First-principles data

Dicarbonyl(methylcyclopentadienyl)(nitrosyl)molybdenum adsorbed on a full inhibitor layer of aniline (bound by aniline → C6H6N* + ½ H2; 4.5 per nm²), less one molecule per cell, on clean (100) surface of TiN (1.78 nm² cell, gas at 10 Pa) was studied in transition-state theory on r²SCAN+rVV10 (remark: not checked against measurements; its electronic state is in doubt; with estimated vibrations), where its log10 of the equilibrium site occupancy (fraction of sites) by the intact molecule at 250 °C, neglecting reactions equals -7.7.
Within transition-state theory on rev-vdW-DF2//r²SCAN+rVV10 (no better than guessing on published processes), the initial uptake of bis(hexafluoroacetylacetonato)copper with no inhibitor on bare Cu(111) versus methylated amorphous SiO2 (a model of SiOCH), with 2.8 Si-CH3 and 1.4 OH per nm² (precursor at 10 Pa) (remark: this method missed its lab check on sticking probabilities; first steps on ideal surfaces, not a film's selectivity; one patch of a glass that a learned potential made; the limits are for a further step that takes 1 s or no time; the slab may have a lower form; this approach missed its lab check on selectivity; uptake on Cu(111) may be too high) is found to have a lower limit of log10 of the uptake-rate ratio Cu(111)/SiOCH at 250 °C of 6.6, a lower limit of log10 of the uptake-rate ratio Cu(111)/SiOCH at 350 °C of 3.7, an upper limit of log10 of the uptake rate on Cu(111) over that on SiOCH at 250 °C of 8.8 and an upper limit of log10 of the uptake rate on Cu(111) over that on SiOCH at 350 °C of 8.4.
Within transition-state theory on ωB97M-V//r²SCAN+rVV10, H2 adsorbed on amorphous Si3N4 with 4.3 NH2 and 4.3 NH per nm², carrying the product of N-H* + MoCp2H2 → N-MoH2(C5H5)* + CpH (1.16 nm² cell, gas at 10 Pa) (remark: not checked against measurements; includes a rearrangement of the surface; one patch of a glass that a learned potential made; the slab has a lower form) is found to have a log10 of the equilibrium site occupancy (fraction of sites) by the intact molecule at 250 °C, neglecting reactions of -10.2.
HfCl4 adsorbed on hydroxylated rutile SnO2(110), with 4.7 terminal OH and 4.7 bridging OH per nm² (1.29 nm² cell) was studied in transition-state theory on HSE06-D3(BJ)//r²SCAN+rVV10 (remark: not checked against measurements; sensitive to the slab's thickness), where its Arrhenius activation energy Ea,des for desorption of the intact molecule, T = 250 °C equals 2.04 eV, its log10 k_des (k_des in s⁻¹) for desorption of the intact molecule at 150 °C equals -7.5, its log10 k_des (k_des in s⁻¹) for desorption of the intact molecule at 250 °C equals -2.9, its log10 k_des (k_des in s⁻¹) for desorption of the intact molecule at 350 °C equals 0.3 and its log10 k_des (k_des in s⁻¹) for desorption of the intact molecule at 450 °C equals 2.5.
Within transition-state theory on r²SCAN+rVV10, MoCl5 adsorbed on a full inhibitor layer of acetic acid (bound by AcOH + OH* → C2H3O2* + H2O; 4.1 per nm²) on amorphous MoO3 with 4.1 OH/nm² (model of the native oxide on Mo) (1.46 nm² cell) (remark: not checked against measurements; a structure isn't fully relaxed; one patch of a glass that a learned potential made; the reference layer relaxed to a lower form; with estimated vibrations) is found to have an Arrhenius activation energy Ea,des for desorption of the intact molecule, T = 400 °C of 0.92 eV, a log10 of the prefactor of molecular desorption in s⁻¹ at 400 °C of 17.4, a log10 k_des (k_des in s⁻¹) for desorption of the intact molecule at 250 °C of 8.4, a log10 k_des (k_des in s⁻¹) for desorption of the intact molecule at 400 °C of 10.5 and a log10 k_des (k_des in s⁻¹) for desorption of the intact molecule at 550 °C of 11.7.
Within transition-state theory on optB88-vdW//r²SCAN+rVV10, the reaction SiH3Cl → SiH3* + Cl* (opening one of the surface's Si-Ge bonds) on Si0.5Ge0.5(100)-(2×1), with one Cl on each dimer atom (1.22 nm² cell, gas at 10 Pa) (remark: r2SCAN+rVV10 missed its lab check on sticking probabilities; a lower path may exist; one random arrangement of the alloy; the product can fall back, so it assumes a further step that takes 1 s; with estimated vibrations) is found to have a log₁₀ of the net reaction rate per surface site (s⁻¹) at 150 °C, side reactions ignored of -24.9, a log₁₀ of the net reaction rate per surface site (s⁻¹) at 250 °C, side reactions ignored of -22.6, a log₁₀ of the net reaction rate per surface site (s⁻¹) at 350 °C, side reactions ignored of -21.0 and a log₁₀ of the net reaction rate per surface site (s⁻¹) at 450 °C, side reactions ignored of -19.9.
Within transition-state theory on rev-vdW-DF2//r²SCAN+rVV10, MoO2Cl2 adsorbed on a full inhibitor layer of butanethiol (bound by BuSH → C4H9S* + ½ H2; 5.0 per nm²) on Mo(110) with a (2×1) array of threefold-coordinated O adatoms at a coverage of 0.5 ML (1.82 nm² cell, gas at 10 Pa) (remark: not checked against measurements; with estimated vibrations) is found to have a log10 of the equilibrium site occupancy (fraction of sites) by the intact molecule at 400 °C, neglecting reactions of -9.0.
Within r²SCAN+rVV10, the reaction O-H* + HfCl4 → O-HfCl3* + HCl at a full inhibitor layer of 1,2,4-triazole (bound by triazole + OH* → C2H2N3* + H2O; 4.2 per nm²) on a-HfO2 slab with 6.7 surface OH per nm² (1.19 nm² cell) (remark: not checked against measurements; from a constrained structure, not a true saddle; one patch of a glass that a learned potential made) is found to have an energy of the transition state with respect to the separated reactants of 1.35 eV, an activation energy from the adsorbed state of 2.75 eV and an ETS(inhibited) − ETS(uninhibited), each at its best site of 2.99 eV.